PBEsol predicts that Al4InP4Sb [I-4] has a hole eff. mass (directional harmonic avg.) of 0.292 m_e, a modulus of rigidity (Hill average) of 38.96 GPa, a Young's modulus E in the Hill approximation of 99.60 GPa, a C11 of 118.4 GPa, a C12 of 48.27 GPa and a C13 of 57.58 GPa.
BEEF-vdW predicts that LiSc$_{2}$BiO$_{6}$ [R3] (remark: doubtful) has a hole eff. mass (directional harmonic avg.) of 2.837 m_e.
PBEsol predicts that BeZnSnSiAs$_{4}$ [I-4] has a hole eff. mass (directional harmonic avg.) of 0.138 m_e.
r2SCAN gives Ba2Hf3S8 [C2/m] a hole eff. mass (directional harmonic avg.) of 1.520 m_e and a largest normal-mode wavenumber at the simulation cell's Brillouin-zone center of 356.4 cm⁻¹.
PBEsol predicts that Al$_{2}$SnSe [I-42d] (remark: doubtful) has a hole eff. mass (directional harmonic avg.) of 0.479 m_e.
r2SCAN gives Ga$_{2}$SSe$_{2}$ [I4$_{1}$md] a hole eff. mass (directional harmonic avg.) of 0.450 m_e and a largest normal-mode wavenumber at the simulation cell's Brillouin-zone center of 379.5 cm⁻¹.
r2SCAN gives Ag3NbO4 [Imm2] (remark: doubtful: it relaxed to a cell whose proportions differ from the given one's by over 8%) a hole eff. mass (directional harmonic avg.) of 3.786 m_e.
rVV10 predicts that Zr$_{2}$SnSSe$_{5}$ [P3m1] has a hole eff. mass (directional harmonic avg.) of 0.292 m_e, a modulus of rigidity (Hill average) of 19.88 GPa, a Young's modulus E in the Hill approximation of 50.16 GPa, a C11 of 106.2 GPa and a C12 of 26.04 GPa.
LDA predicts that HfSiS$_{4}$ [I4$_{1}$/amd] has a hole eff. mass (directional harmonic avg.) of 0.953 m_e.
PBEsol predicts that Na$_{2}$CdSnCl$_{6}$ [R3] has a hole eff. mass (directional harmonic avg.) of 1.437 m_e, a modulus of rigidity (Hill average) of 9.36 GPa, a Young's modulus E in the Hill approximation of 25.31 GPa, a C11 of 40.34 GPa and a C12 of 22.81 GPa.
PBEsol predicts that CsNaCdO2 [C2/m] (remark: doubtful) has a hole eff. mass (directional harmonic avg.) of 2.032 m_e.
r²SCAN+rVV10 predicts that Ba$_{4}$SiGeTe$_{4}$Se$_{4}$ [Pm] has a hole eff. mass (directional harmonic avg.) of 0.365 m_e.
PBEsol predicts that Fr$_{2}$Ag$_{2}$TiTe$_{4}$ [C222] (remark: doubtful) has a hole eff. mass (directional harmonic avg.) of 0.715 m_e.
vdW-DF predicts that RbK₂I₃ [P3̄m1] has a hole eff. mass (directional harmonic avg.) of 1.186 m_e, a modulus of rigidity (Hill average) of 6.22 GPa, a Young's modulus E in the Hill approximation of 16.04 GPa, a C11 of 20.53 GPa and a C12 of 7.09 GPa.
r2SCAN predicts that Cu2InAlS4 [I-42m] has a hole eff. mass (directional harmonic avg.) of 0.529 m_e.
WC gives YTeF [P6$_{3}$mc] a hole eff. mass (directional harmonic avg.) of 0.637 m_e.